{"formula": "amorphous InGaZnO4 of low density (5.24 g/cm³)", "case": "Ga atom (bonded to 4 O at 1.77 to 1.93 Å), defect-free, quenched sample 7", "xc": "r2SCAN with semicore states", "remark": "such values missed their lab check; a learned potential made the glass", "⁷¹Ga quadrupolar coupling constant C_Q [MHz]": 22.5}